transition-state theory on HSE06-D3(BJ)//r²SCAN+rVV10 gives the reaction [C4H9S]* + MoO2Cl2 → Cl* + [C4H9S]MoO2Cl* at a full inhibitor layer of butanethiol (bound by BuSH + OH* → C4H9S* + H2O; 3.8 per nm²), less one molecule per cell, on OH-covered m-HfO₂(1̄11) (terminal hydroxyls: 2.3 nm⁻², bridging hydroxyls: 2.3 nm⁻²) (1.31 nm² cell, gas at 10 Pa) (remark: not checked against measurements; from a constrained structure, not a true saddle; with estimated vibrations) a Arrhenius activation energy of the reaction from the adsorbed state (400 °C) of 0.85 eV, a log10 of the rate constant of the reaction from the adsorbed state in s⁻¹ (400 °C) of 6.9 and a log10 of the forward rate per site in s⁻¹, ignoring the reverse reaction (400 °C) of 4.2. transition-state theory on r²SCAN+rVV10 gives the reaction Mo(cht)(CO)3 → Mo(cht)(CO)2* + CO* (and then CO leaves to the gas; Mo(cht)(CO)3 = tricarbonyl(cycloheptatriene)molybdenum) at a full inhibitor layer of ethanol (bound by EtOH → C2H5O* + ½ H2; 6.7 per nm²) on clean TiN(100) surface (1.78 nm² cell, gas at 10 Pa) (remark: not checked against measurements; a higher saddle may lie on the way; from a constrained structure, not a true saddle; its electronic state is in doubt; with estimated vibrations) a log10 of the net rate per site in s⁻¹, ignoring competing reactions (150 °C) of -24.8, a log10 of the net rate per site in s⁻¹, ignoring competing reactions (250 °C) of -20.7 and a log10 of the net rate per site in s⁻¹, ignoring competing reactions (350 °C) of -17.9. transition-state theory on optB88-vdW//r²SCAN+rVV10 gives Mo(CO)6 adsorbed on a full inhibitor layer of (dimethylamino)dimethyl(octyl)silane (bound by SiMe2(nOct)(NMe2) + H* → SiC10H23* + C2H7N; 2.8 per nm²) on a-SiO₂ (4.1 OH/nm²) (1.45 nm² cell) (remark: not checked against measurements; one patch of a glass that a learned potential made; the slab has a lower form; with estimated vibrations) a Arrhenius activation energy of molecular desorption (250 °C) of 0.87 eV, a log10 of the rate constant of molecular desorption in s⁻¹ (150 °C) of 6.1, a log10 of the rate constant of molecular desorption in s⁻¹ (250 °C) of 8.1 and a log10 of the rate constant of molecular desorption in s⁻¹ (350 °C) of 9.4.